* [Pb(NO3)(OH)(H2O)2] in aqueous solution, roughly square pyramidal, singlet, ligand bound by 2 O; ligand, in any protonation state: nitrate: B3LYP-D4/C-PCM with no outer waters d_min(Pb–O_ligand) 2.670 Å, longest bond length from Pb to the ligand's O 2.882 Å, bond distance between lead and the hydroxyl oxygen 2.222 Å, shortest Pb–OH2 bond length 2.573 Å, length of the longest lead–water bond 2.661 Å